Computed values

## a-InGaO (In:Ga = 2:1), In atom (bonded to 5 O; 3.11 Å from the defect) at interstitial H (charge -1; as a hydroxyl; nearest metals In at 2.8 Å, In at 2.9 Å, Ga at 2.9 Å, In at 3.0 Å and In at 3.1 Å)
HSE06 on r2SCAN geometries results
remark: such values missed their lab check, which had only other elements; a learned potential made the glass; metals trap two of the electrons, and in HSE06 such forms are almost never as stable as charge +1; includes a lasting rearrangement of the glass
nuclear quadrupole interaction constant C_Q(¹¹⁵In): 348 MHz

## amorphous In-Zn oxide (In:Zn = 5:1), In atom (bonded to 5 O; 3.16 Å from the defect) at interstitial H (charge -1; as H on metal; nearest metals In at 1.8 Å, In at 2.1 Å, In at 2.8 Å, In at 3.1 Å and In at 3.2 Å)
LAK on r2SCAN geometries results
remark: such values missed their lab check, which had only other elements; a learned potential made the glass; usually not the lowest form at this charge; the sign means little, as η is near 1
nuclear quadrupole interaction constant C_Q(¹¹⁵In): 150 MHz

## a-InZnO (In:Zn = 2:1), In atom (bonded to 5 O; to 6 O without the defect; 2.49 Å from the defect) at an O vacancy holding one H (charge -1; as H on metal; the missing O was bonded to 4 In; nearest metals In at 1.7 Å, In at 2.4 Å, In at 2.5 Å, In at 2.5 Å and Zn at 2.8 Å)
LAK on r2SCAN geometries results
remark: such values missed their lab check, which had only other elements; a learned potential made the glass; it may ionize in a larger cell; metals trap two of the electrons, and in HSE06 such forms are almost never as stable as charge +1; includes a lasting rearrangement of the glass
nuclear quadrupole interaction constant C_Q(¹¹⁵In): 283 MHz

## a-InGaZnO (In:Ga:Zn = 2:3:1), In atom (bonded to 6 O at 2.14 to 2.56 Å), defect-free, quenched sample 5
HSE06 on r2SCAN geometries results
remark: such values missed their lab check, which had only other elements; a learned potential made the glass
nuclear quadrupole interaction constant C_Q(¹¹⁵In): 277 MHz

## amorphous In-Zn oxide (In:Zn = 1:2), In atom (bonded to 6 O; 3.69 Å from the defect) at an O vacancy holding two H (charge 0; as two H on metals; the missing O was bonded to 2 In and 2 Zn; nearest metals In at 2.1 Å, Zn at 2.2 Å, Zn at 2.4 Å, In at 2.8 Å and Zn at 3.0 Å)
HSE06 on r2SCAN geometries results
remark: such values missed their lab check, which had only other elements; a learned potential made the glass; includes a lasting rearrangement of the glass; the sign means little, as η is near 1
nuclear quadrupole interaction constant C_Q(¹¹⁵In): -205 MHz

## In<sub>2</sub>O<sub>3</sub> with an amorphous structure, In atom (bonded to 5 O; 3.87 Å from the defect) at interstitial H (charge -1; as H on metal; nearest metals In at 1.9 Å, In at 2.0 Å, In at 2.8 Å, In at 3.0 Å and In at 3.3 Å)
r²SCAN results
remark: such values missed their lab check, which had only other elements; a learned potential made the glass; usually not the lowest form at this charge; the sign means little, as η is near 1
nuclear quadrupole interaction constant C_Q(¹¹⁵In): -149 MHz
electric field gradient asymmetry parameter: 0.90

## a-InGaZnO (In:Ga:Zn = 3:1:2), In atom (bonded to 6 O; 3.30 Å from the defect) at interstitial H (charge +1; as a hydroxyl; nearest metals Zn at 2.3 Å, Zn at 2.5 Å, Zn at 2.8 Å, Ga at 3.1 Å and Zn at 3.1 Å)
HSE06 on r2SCAN geometries results
remark: such values missed their lab check, which had only other elements; a learned potential made the glass; the sign means little, as η is near 1
nuclear quadrupole interaction constant C_Q(¹¹⁵In): 66 MHz

## a-InGaZnO (In:Ga:Zn = 4:1:1), In atom (bonded to 6 O at 2.06 to 2.39 Å), defect-free, quenched sample 7
r²SCAN results
remark: such values missed their lab check, which had only other elements; a learned potential made the glass; the sign means little, as η is near 1
nuclear quadrupole interaction constant C_Q(¹¹⁵In): 139 MHz
electric field gradient asymmetry parameter: 0.96

## a-InGaZnO (In:Ga:Zn = 2:1:2), In atom (neighbours O at 2.11, 2.14, 2.25, 2.30 and 2.47 Å; H at 1.84 Å; nearest metal In at 3.15 Å; 1.84 Å from the defect) at an O vacancy with one H 2.1 Å away (charge -1; as H on metal; the missing O was bonded to 3 In and 1 Zn; the metals nearest to the vacant site are Zn at 1.7 Å, In at 1.7 Å, In at 2.1 Å, In at 2.6 Å and Zn at 3.6 Å)
r²SCAN results
remark: such values missed their lab check, which had only other elements; a learned potential made the glass; it may ionize in a larger cell; metals trap two of the electrons, and in HSE06 such forms are almost never as stable as charge +1
nuclear quadrupole interaction constant C_Q(¹¹⁵In): -315 MHz
electric field gradient asymmetry parameter: 0.84

## amorphous In-Ga-Zn oxide (In:Ga:Zn = 2:1:1), In atom (bonded to 5 O; 3.53 Å from the defect) at an O vacancy (charge +2; the missing O was bonded to 3 In and 1 Zn; nearest metals In at 2.2 Å, In at 2.4 Å, In at 2.4 Å, Zn at 2.9 Å and Ga at 3.5 Å)
LAK on r2SCAN geometries results
remark: such values missed their lab check, which had only other elements; a learned potential made the glass; includes a lasting rearrangement of the glass
nuclear quadrupole interaction constant C_Q(¹¹⁵In): 160 MHz

## a-InZnO (In:Zn = 1:5), In atom (bonded to 4 O; to 5 O without the defect; 2.42 Å from the defect) at an O vacancy (charge +2; the missing O was bonded to 2 In and 2 Zn; nearest metals In at 2.4 Å, In at 2.5 Å, Zn at 2.6 Å, Zn at 2.6 Å and Zn at 3.4 Å)
HSE06 on r2SCAN geometries results
remark: such values missed their lab check, which had only other elements; a learned potential made the glass
nuclear quadrupole interaction constant C_Q(¹¹⁵In): -310 MHz

## amorphous In-Ga-Zn oxide (In:Ga:Zn = 3:2:1), In atom (with a share of the trapped electrons; neighbours O at 2.10, 2.16 and 2.22 Å; nearest metal In at 2.90 Å; 1.87 Å from the defect) at an O vacancy (charge 0; the missing O was bonded to 3 In; nearest metals In at 1.9 Å, In at 1.9 Å, In at 2.5 Å, In at 3.0 Å and Ga at 3.4 Å)
HSE06 on r2SCAN geometries results
remark: such values missed their lab check, which had only other elements; a learned potential made the glass
nuclear quadrupole interaction constant C_Q(¹¹⁵In): 329 MHz
electric field gradient asymmetry parameter: 0.41

## a-InGaO (In:Ga = 3:1), In atom (bonded to 5 O at 2.10 to 2.19 Å), defect-free, quenched sample 6
r²SCAN results
remark: such values missed their lab check, which had only other elements; a learned potential made the glass
nuclear quadrupole interaction constant C_Q(¹¹⁵In): 272 MHz
electric field gradient asymmetry parameter: 0.31

## a-InGaZnO (In:Ga:Zn = 1:3:2), In atom (bonded to 4 O; to 5 O without the defect; 2.34 Å from the defect) at an O vacancy (charge 0; the missing O was bonded to 2 In, 1 Ga and 1 Zn; nearest metals In at 1.8 Å, Zn at 1.9 Å, In at 2.3 Å, Zn at 3.2 Å and Ga at 3.2 Å)
LAK on r2SCAN geometries results
remark: such values missed their lab check, which had only other elements; a learned potential made the glass; includes a lasting rearrangement of the glass; the sign means little, as η is near 1
nuclear quadrupole interaction constant C_Q(¹¹⁵In): 227 MHz

## amorphous In-Ga oxide (In:Ga = 1:2), In atom (bonded to 5 O at 2.05 to 2.25 Å), defect-free, quenched sample 4
HSE06 on r2SCAN geometries results
remark: such values missed their lab check, which had only other elements; a learned potential made the glass
nuclear quadrupole interaction constant C_Q(¹¹⁵In): -165 MHz

## a-InGaO (In:Ga = 1:1), In atom (bonded to 4 O and 2 H; to 5 O without the defect; 1.94 Å from the defect) at an O vacancy holding two H (charge 0; as two H on metals; the missing O was bonded to 3 In and 1 Ga; nearest metals In at 1.9 Å, In at 2.1 Å, Ga at 2.4 Å, In at 2.5 Å and In at 3.9 Å)
HSE06 on r2SCAN geometries results
remark: such values missed their lab check, which had only other elements; a learned potential made the glass
nuclear quadrupole interaction constant C_Q(¹¹⁵In): -250 MHz

## a-InGaZnO (In:Ga:Zn = 5:1:3), In atom (with a share of the trapped electrons; neighbours O at 2.15, 2.16, 2.35 and 2.35 Å; nearest metal Zn at 2.96 Å; 1.63 Å from the defect) at an O vacancy with one H 3.8 Å away (charge -1; as H on metal; the missing O was bonded to 1 Ga and 2 Zn; the metals nearest to the vacant site are In at 1.6 Å, In at 1.8 Å, Zn at 1.9 Å, Zn at 3.5 Å and In at 3.6 Å)
LAK on r2SCAN geometries results
remark: such values missed their lab check, which had only other elements; a learned potential made the glass; it may ionize in a larger cell; metals trap two of the electrons, and in HSE06 such forms are almost never as stable as charge +1
nuclear quadrupole interaction constant C_Q(¹¹⁵In): 161 MHz
electric field gradient asymmetry parameter: 0.40

## a-InGaZnO (In:Ga:Zn = 3:1:1), In atom (bonded to 5 O at 2.06 to 2.26 Å), defect-free, quenched sample 7
r²SCAN results
remark: such values missed their lab check, which had only other elements; a learned potential made the glass; the sign means little, as η is near 1
nuclear quadrupole interaction constant C_Q(¹¹⁵In): -119 MHz
electric field gradient asymmetry parameter: 0.98

## amorphous In-Ga-Zn oxide (In:Ga:Zn = 1:3:6), In atom (bonded to 6 O; 2.98 Å from the defect) at interstitial H (charge -1; as a hydroxyl; nearest metals Ga at 2.5 Å, Zn at 2.5 Å, In at 3.0 Å, In at 3.0 Å and Ga at 3.0 Å)
r²SCAN results
remark: such values missed their lab check, which had only other elements; a learned potential made the glass; it may ionize in a larger cell; metals trap two of the electrons, and in HSE06 such forms are almost never as stable as charge +1
nuclear quadrupole interaction constant C_Q(¹¹⁵In): 154 MHz
electric field gradient asymmetry parameter: 0.87

## a-InGaZnO (In:Ga:Zn = 10:1:1), In atom (bonded to 4 O and 1 H; to 5 O without the defect; 1.93 Å from the defect) at an O vacancy holding two H (charge +2; as one H on metal and a hydroxyl; the missing O was bonded to 2 In and 1 Ga; nearest metals Ga at 1.8 Å, In at 2.0 Å, In at 2.3 Å, In at 3.2 Å and In at 3.5 Å)
HSE06 on r2SCAN geometries results
remark: such values missed their lab check, which had only other elements; a learned potential made the glass
nuclear quadrupole interaction constant C_Q(¹¹⁵In): 217 MHz

## amorphous In-Ga-Zn oxide (In:Ga:Zn = 5:1:6), In atom (bonded to 5 O and 1 H; to 5 O without the defect; 2.24 Å from the defect) at an O vacancy with one H 2.7 Å away (charge -1; as H on metal; the missing O was bonded to 1 In, 1 Ga and 1 Zn; the metals nearest to the vacant site are Ga at 1.6 Å, Zn at 1.7 Å, In at 2.3 Å, Zn at 3.2 Å and Zn at 3.7 Å)
LAK on r2SCAN geometries results
remark: such values missed their lab check, which had only other elements; a learned potential made the glass; it may ionize in a larger cell; metals trap two of the electrons, and in HSE06 such forms are almost never as stable as charge +1
nuclear quadrupole interaction constant C_Q(¹¹⁵In): 189 MHz